DFT results

hydroxylated α-cristobalite SiO$_{2}$(101) (single silanols, 4.9 OH/nm²), band of the O-H stretch of weakly hydrogen-bonded OH bonded to Si (the lower in wavenumber of 2 such; one mode per cell) at the reacting site before the step O-H* + Hf(OEt)4 → O-Hf(OEt)3* + EtOH, 1.6 nm² cell | rev-vdW-DF2 | average length of the stretching bonds 0.981 Å
hydroxylated m-HfO$_{2}$($\bar{1}$11) with terminal and bridging OH coverages of 2.3 and 2.3 nm⁻², surface Hf atom (bonded to 6 O, and to N of the adsorbate; 1.5 Å below the adsorbate-free surface's top heavy atom; one of 2 alike) beside intact adsorbed W(NtBu)2(NMe2)2, coverage 0.57 per nm² | HSE06 ΔSCF on r2SCAN+rVV10 geometries (remark: its lab check passed, but had no case like this; its calibration, in a metal, may not carry over; at best metastable, as a reacted form is lower; less sure for a transition metal in a compound) | BE(Hf 4f7/2) relative to E$_{vac}$ of the surface prior to adsorption (single-line experimental calibration) 21.25 eV
amorphous In-Ga-Zn oxide (In:Ga:Zn = 2:1:3), O atom (bonded to 1 In and 2 Zn; 3.73 Å from the defect) at interstitial H (charge -1; as a hydroxyl; nearest metals Zn at 2.5 Å, In at 2.5 Å, Zn at 2.5 Å, Zn at 2.6 Å and In at 2.7 Å) | HSE06 on r2SCAN geometries (remark: such values missed their lab check; a learned potential made the glass; it may ionize in a larger cell; metals trap two of the electrons, and in HSE06 such forms are almost never as stable as charge +1) | nuclear quadrupole coupling constant C_Q of ¹⁷O 4.51 MHz
amorphous indium gallium zinc oxide with an atomic ratio of In:Ga:Zn = 1:3:6, Ga atom (neighbours O at 1.82, 1.84, 1.85 and 1.88 Å; nearest metal Zn at 2.84 Å; 3.35 Å from the defect) at an O vacancy (charge +2; the missing O was bonded to 1 Ga and 3 Zn; nearest metals Zn at 2.2 Å, Ga at 2.3 Å, Zn at 2.5 Å, Zn at 2.6 Å and Ga at 3.1 Å) | HSE06 on r2SCAN geometries (remark: such values missed their lab check; a learned potential made the glass; includes a lasting rearrangement of the glass) | C_Q(⁷¹Ga) 18.8 MHz | η (EFG) 0.74
amorphous In-Ga oxide (In:Ga = 1:5), Ga atom (neighbours O at 1.85, 1.86, 1.90 and 2.21 Å; H at 1.67 Å; nearest metal Ga at 2.94 Å; 1.67 Å from the defect) at an O vacancy holding two H (charge 0; as two H on metals; the missing O was bonded to 3 Ga; nearest metals Ga at 1.9 Å, Ga at 1.9 Å, Ga at 2.1 Å, Ga at 3.1 Å and Ga at 3.6 Å) | LAK ΔSCF on r2SCAN geometries (remark: not checked against measurements; a learned potential made the glass) | Ga 2p chemical shift in binding energy, referenced to the average of all Ga sites in the defect-free film -0.19 eV
bare InP(110) following oxygen adsorption, 12.2 × 10¹⁴ cm⁻² O added, 1.47 nm² cell | r2SCAN+rVV10 (remark: a rebuilt layer, which a real surface needn't reach) | n$_{bb}$,broken per simulation cell 17
monoclinic ZrO2 (P21/c), La on Zr's site next to interstitial H, charge -1, spin 1/2, about C1 symmetry, nucleus: Zr with 7 O at 2.14 to 2.23 Å and 1 H at 2.37 Å, with the most spin | hybrid DFT (HSE06) (remark: hardly checked against measurements for such a metal; this charge is never the stable one; much of the isotropic part may be the PAW potential's error; the isotropic part is numerically unsure by about 3 MHz; the orbital term is left out, and may be large; the isotropic part lacks core polarization) | zirconium-91 principal hyperfine coupling (smallest in magnitude) 37.6 MHz | zirconium-91 principal hyperfine coupling (intermediate in magnitude) 67.7 MHz | largest-magnitude principal value of the ⁹¹Zr hyperfine tensor 82.0 MHz
HfSiO4 (I41/amd), Sn on Hf's site, charge -1, spin 1/2, about D2d symmetry, nucleus: O with 1 Si at 1.61 Å, 1 Hf at 2.08 Å and 1 Sn at 2.39 Å, 2.39 Å from the atom with the most spin, mean of 4 alike | r2SCAN on HSE06 geometries (remark: this charge is never the stable one) | ¹⁷O NQCC -3.01 MHz | Voronoi spin population of the atom 0.043 electrons
reaction (CH3)2NNH2* → N(CH3)2* + NH2* on Ru(0001) precovered with 1.3 hfac per nm², 1.59 nm² cell, hfac: hexafluoroacetylacetonate | RPBE//rev-vdW-DF2 (remark: the clean surface's cell may differ in width) | TS energy shift, covered minus clean surface, gas-referenced -0.26 eV
polar orthorhombic (Pca21) HfO2 with Y on 6.25% of the cation sites and Ta on 6.25% of the cation sites, (001) film at +2% biaxial strain, one quasi-random Hf28Y2Ta2O64 cell, uniform polarization reversal with the polar and spacer layers swapping roles | DFT (r2SCAN) (remark: the same calculation in r2SCAN+rVV10 missed its lab check; real films switch at far lower fields) | intrinsic coercive field for forward switching, from the steepest slope of the energy path 22.5 MV/cm | backward-switching intrinsic E$_{c}$, from the steepest gradient of the energy–polarization path 25.9 MV/cm
the reaction Co(Me-amd)2* → Co(Me-amd)* + Me-amd* on Co/Si-terminated CoSi(100) precovered with 2.6 N(CH3)2 per nm², 1.56 nm² cell, Me-amd: N,N'-dimethylacetamidinate | harmonic transition-state theory on rev-vdW-DF2 (remark: this method missed its lab check on clean surfaces' barriers; a lower path may have been missed; DFT didn't follow the whole path; may be too fast, as any rise to the separated fragments isn't counted) | log10 k$_{fwd}$ (s⁻¹) at 200 °C 12.3 | log10 k$_{fwd}$ (s⁻¹) at 300 °C 12.6 | log10 k$_{fwd}$ (s⁻¹) at 400 °C 12.8 | log10 of the reactive sticking coefficient at 300 °C, neglecting site blocking by the layer 0.0
RhAl (Pm-3m), Na on Al's site | RPBE on r2SCAN geometries (remark: not checked against measurements) | defect formation energy of dissolved Na, chemical potentials fixed by bulk Na and bulk Al 2.33 eV
bare Mo(110) slab, surface Mo atom (bonded to 10 Mo, and to N and Si of the adsorbate; 0.1 Å above the adsorbate-free surface's top heavy atom; one of 2 alike) beside intact adsorbed SiH2(NEt2)2, coverage 0.65 per nm² | r2SCAN on r2SCAN+rVV10 geometries (remark: at best metastable, as a reacted form is lower) | ground-state partial charge on Mo from Bader analysis 0.21 e | Bader charge on Mo in the core-hole state, including the charge of the hole -0.24 e
Ta(CH$_{3}$OH)(CH$_{3}$O)$_{3}$(NH$_{2}$)/ε-TaN(10$\bar{1}$1) (N-terminated surface) | rev-vdW-DF2 | nearest surface N distance from adsorbate Ta 2.19 Å | shortest bond from adsorbate Ta to surface Ta 2.91 Å | nearest surface Ta distance from adsorbate O 2.07 Å | nearest surface Ta distance from adsorbate N 2.17 Å | longest tantalum-oxygen bond length in the adsorbate 2.21 Å | longest carbon-oxygen bond length in the adsorbate 1.45 Å
a-In-Zn-O (cation ratio In:Zn = 2:1), O atom (neighbours In at 2.13 Å (which has 6 O), In at 2.18 Å (5 O), In at 2.19 Å (6 O), In at 2.23 Å (4 O); 2.61 Å from the defect) at an O vacancy with one H 3.1 Å away (charge 0; as H on metal; the missing O was bonded to 3 In and 1 Zn; the metals nearest to the vacant site are In at 1.8 Å, In at 2.2 Å, In at 2.2 Å, In at 3.4 Å and In at 3.5 Å) | LAK on r2SCAN geometries (remark: a learned potential made the glass; the structure isn't a minimum in HSE06; this form is never the stable one in HSE06) | site-projected s spin magnetisation (PAW sphere) 0.003 electrons | n$_{p}$↑ − n$_{p}$↓ within the atomic PAW sphere 0.045 electrons
zinc-blende SiGe, Pt at the Si position, an ordered alloy, charge +1, spin 1/2, about C3v symmetry, nucleus: Pt with 4 Ge at 2.42 to 2.43 Å, part of the defect and with the most spin | PBEsol on HSE06 geometries (remark: transition-metal guests' couplings missed their lab check; sensitive to the k-mesh; the orbital term is left out, and may be large) | anisotropic ¹⁹⁵Pt hyperfine coupling constant b (A∥ = a + 2b) 192 MHz